Computed values

We ran r2SCAN on the (11-1) facet of monoclinic Zn3Mn3O8 (C2/m, No. 12) (terminated by half a layer of Zn over 2 O and, on the other side, terminated by half a layer of Zn over Mn2O4) and found that its mean surface excess energy per unit area is 0.94 J/m² and its average tensile surface stress (τ11 + τ22)/2 is 2.1 N/m.
We ran r²SCAN with HSE06 band edges on F on O's site in Sr4Ta2O9 (P63/m) (site 12i at 0.08 0.35 0.6) and found that its ZPL for capture of a valence-band hole (initial charge state 0) is 4.71 eV, its lattice relaxation energy for hole capture by the 0 charge state is 1.34 eV, its ⟨ħω⟩ (h⁺ capture, initial q = 0) is 63 meV, its lower bound on the Huang–Rhys factor S for hole capture in charge state 0 is 21.3, its ΔEb (classical, nonradiative hole capture, q = 0) is 2.12 eV and its luminescence peak if a centre of charge 0 captures a hole radiatively is 3.37 eV.
We ran r2SCAN on the (101) facet of tetragonal YPd5As (P4/mmm, No. 123) (terminated by half a layer of Pd over Pd and Pd) and found that its vertical relaxation of surface palladium (negative towards the centre of the slab) is -0.25 Å.
We ran PBE0 on Ta_Hf–Mg_Hf in polar orthorhombic HfO2 (Pca21, No. 29) (remark: some electrons of Mg_Hf–Ta_Hf(-6) may be the host's own; Mg_Hf–Ta_Hf(-6) may not be converged; some electrons of Mg_Hf–Ta_Hf(-7) may be the host's own; Mg_Hf–Ta_Hf(-7) may not be converged) and found that its (-6/-7) thermodynamic transition level above the valence band edge is 6.44 eV.
When BaCu2GeSe4 (P3121) is calculated with r²SCAN+rVV10, the ΔE_hull is 10 meV/atom, the E_coh per atom is 4.01 eV/atom and the density is 5.51 g/cm^3. As measured, BaCu2GeSe4 (trigonal, P31) has a density of 5.462 g/cm³ (single crystal, from X-ray cell).
We ran r2SCAN on the (101) surface of chalcopyrite CuGaS2 (I-42d) (ending in Cu over S and Cu, from the bulk band edges) and found that its ionisation energy is 5.21 eV.
We ran DD-RSH-CAM on V_O in tetragonal Ba3Ga2O6 (I4/mmm, No. 139) (site 8g at 0 0.5 0.09) (remark: further charges may be stable; The perfect crystal gains by a distortion that a defect or a carrier set off in another calculation, so it is probably unstable at 0 K, and these numbers are for the undistorted form) and found that its (+2/+1) thermodynamic transition level above the valence band edge is 3.62 eV, its (+2/+1) thermodynamic transition level below the conduction band edge is 0.07 eV, its (+1/0) thermodynamic transition level above the valence band edge is 3.67 eV and its (+1/0) thermodynamic transition level below the conduction band edge is 0.02 eV.
We ran HSE06 on Co migration by the interstitial mechanism in BN (P63/mmc) (hexagonal, charge +1, unpaired electrons: 2) and found that its migration barrier within the (0 0 1) plane is 0.75 eV.
When the (001) surface of Sc2GeS4 (Pnma) (ending in Ge over S and S) is calculated with r2SCAN, the vertical relaxation of surface germanium (negative towards the centre of the slab) is -0.60 Å.
When H_i in wolframite-type MgWO4 is calculated with HSE06 (remark: further charges may be stable), the (+1/0) thermodynamic transition level above the valence band edge is 4.08 eV and the (+1/0) thermodynamic transition level below the conduction band edge is 0.77 eV.
We ran DD-RSH-CAM on N on O's site in YAlTeO6 (P-31c) and found that its (+3/+2) thermodynamic transition level above the valence band edge is 1.89 eV, its (+3/+2) thermodynamic transition level below the conduction band edge is 5.63 eV, its (0/-1) thermodynamic transition level above the valence band edge is 4.47 eV and its (0/-1) thermodynamic transition level below the conduction band edge is 3.04 eV.
When C migration by the interstitial mechanism in Al2O3 (corundum, charge +4) is calculated with RPA+ on r²SCAN's orbitals (remark: r2SCAN's barrier changed by +0.65 eV from the smaller supercell to the larger, so it may not be converged in the cell's size; this method missed its lab check), the energy barrier for migration in three dimensions is 4.12 eV.